Formula, Symmetry, System, Method, Result
monoclinic Sc7Ga2Te2, C2/m, "wavelength: 633, thickness: 10", r2SCAN+rVV10, redness a* less yellowness b* -5.3
tetragonal TaWN, P4/nmm, -, r2SCAN+rVV10, bulk modulus 347 GPa